First-principles data

Ni2Pd3Co (Amm2) by DFT-r2SCAN => net moment 0.8 μB per atom
rutile-type cobalt(II) fluoride by HSE03 => net moment 1.0 μB per atom
Cu3NiIr2Co2 (P1), under biaxial strain of +1.6% in the (001) plane, other dimensions fixed by DFT-PBE => net moment 0.6 μB per atom
H2MnFeO4 (Pmc21), pressure: 6 GPa by DFT-HSE06 => net moment 0.1 μB per atom
Al4Ce (I4/mmm) by DFT (LDA) => net moment 0.1 μB per atom
Mn2MgTe3 (P-3m1) by HSEsol => net moment 0.0 μB per atom
Ga2V6Si3 (Ibam) by DFT-PBE => net moment 0.0 μB per atom
NiFe2 (I4/mmm) by DFT-PBEsol => net moment 1.8 μB per atom
NbMoHf2O8 (Amm2) by PW91 => net moment 0.1 μB per atom
Ag5Co3Ru2 (P-6m2) by DFT-PBE => net moment 0.4 μB per atom
MnHfSr2O6 (P4/mmm), under biaxial strain of +2.4% in the (001) plane, other dimensions fixed by RPBE (remark: not the ground state) => net moment 0.3 μB per atom
SnCrNaO4 (Imma) by PBE+U => net moment 0.0 μB per atom
Sn2VS5Se (P3m1), -1.6% [1-100] uniaxial strain by HSEsol => net moment 0.1 μB per atom
MnCa3O4 (C2/m), (010) in-plane biaxial strain of +1% by LDA+U => net moment 0.6 μB per atom
GaCoBa2F9 (P21) by DFT-r2SCAN => net moment 0.2 μB per atom
FeBrCl, free-standing 2D crystal by DFT-PBE => net moment 1.3 μB per atom
VTiO4 (I-4m2) by vdW-DF => net moment 0.2 μB per atom
Ni (nickel) (Fm-3m) by SCAN => net moment 0.7 μB per atom [experiment: saturation moment per atom 0.6 μB (fcc)]
MnSe (manganese selenide) (R-3m), (0001) in-plane biaxial strain of +2% by WC => net moment 0.0 μB per atom
KFeBiTaO6 (P4mm) by DFT-PBE => net moment 0.4 μB per atom
Ga3Nd (Pm-3m) by PBEsol+U => net moment 0.0 μB per atom
AgMn (Pm-3m) by DFT-PBEsol (remark: not the ground state) => net moment 2.0 μB per atom
FeCoPt2 (Fm-3m) by DFT-PBE (remark: not the ground state) => net moment 1.4 μB per atom
Ba2Fe2OS2F2 (I4/mmm), -1.2% uniaxial strain along [001] by DFT-PBE => net moment 0.9 μB per atom
SbFeSe3 (R3), +1.6% uniaxial strain along [11-20], other dimensions held by DFT-PBEsol => net moment 0.0 μB per atom
α-cobalt sulfate, under biaxial strain of +2.4% in the (100) plane, other dimensions fixed by DFT-r2SCAN => net moment 0.5 μB per atom
CoCd2MgO4 (Cm), -4.5% [001] uniaxial strain by DFT-r2SCAN => net moment 0.0 μB per atom
Mn2CaSi4O12 (C2) by r2SCAN+rVV10 => net moment 0.4 μB per atom
CuAu-I-type platinum manganese, (001) in-plane biaxial strain of +2% by DFT-PBEsol => net moment 0.0 μB per atom
GeFe2O4 (Fd-3m), spins alternating (001) planes by PBE+U => net moment 0.0 μB per atom
PbCuF6 (P-1), shear strain of +2.25% between the [001] and [100] directions by HSEsol => net moment 0.1 μB per atom
ilmenite-type MnSnO3 (R-3) by revPBE => net moment 0.0 μB per atom